formula  case  theory  remark  result
gaseous Zr(CH2Ph)Cl2  name: (benzyl)dichlorozirconium  ωB97M-V//ωB97X-D3(BJ)  not checked against measurements  adiabatic electron affinity including structural rearrangement of the anion 1.82 eV
gaseous SO2Cl  name: chlorodioxosulfur  ωB97M-V//ωB97X-D3(BJ)  -  EA_ad 4.18 eV
gaseous AlMe2(nPr)  name: dimethyl(propyl)aluminium  PBE0-D3(BJ)//ωB97X-D3(BJ)  not checked against measurements; the ion is at best metastable  EA_ad 0.06 eV; anion VDE 0.76 eV
gaseous GeMe3(O2CH)  name: (formato)trimethylgermane  B2GP-PLYP-D3(BJ)//ωB97X-D3(BJ)  not checked against measurements; the ion is at best metastable  EA_ad (anion is a loosely bound fragment complex) -0.63 eV; VDE of the anion (dissociated into weakly bound fragments) 3.08 eV
gaseous ZnEt(NHMe)  name: ethyl(methylamido)zinc  CCSD(T)//ωB97X-D3(BJ)  not checked against measurements; the ion is at best metastable  EA_ad -0.39 eV; anion VDE 0.42 eV
gaseous V(vinyl)Cl2  name: dichloro(vinyl)vanadium  ωB97M-V//ωB97X-D3(BJ)  not checked against measurements  adiabatic electron affinity including structural rearrangement of the anion 2.29 eV
gaseous SeOCl2  name: dichlorooxoselenium  B2GP-PLYP-D3(BJ)//ωB97X-D3(BJ)  -  EA_ad 2.82 eV
gaseous Hf(MeCp)2  name: bis(methylcyclopentadienyl)hafnium  PBE0-D3(BJ)//ωB97X-D3(BJ)  not checked against measurements; a ground state's spin is unsure; more diffuse functions might bind the anion more  EA_ad 0.30 eV
gaseous TeF6  name: tellurium hexafluoride  r2SCAN-D4//ωB97X-D3(BJ)  this method's mean absolute error is over its lab check's limit  EA_ad 3.26 eV
gaseous Sn(NHMe)3  name: tris(methylamido)tin  ωB97M-V//ωB97X-D3(BJ)  not checked against measurements  EA_ad 2.05 eV
gaseous CH2ClI  name: chloroiodomethane  B2GP-PLYP-D3(BJ)//ωB97X-D3(BJ)  not checked against measurements  EA_ad (anion is a loosely bound fragment complex) 1.16 eV; VDE of the anion (dissociated into weakly bound fragments) 3.19 eV
gaseous ZnH(OEt)  name: ethoxohydridozinc  ωB97M-V//ωB97X-D3(BJ)  not checked against measurements; the ion is at best metastable  EA_ad -0.10 eV; anion VDE 0.81 eV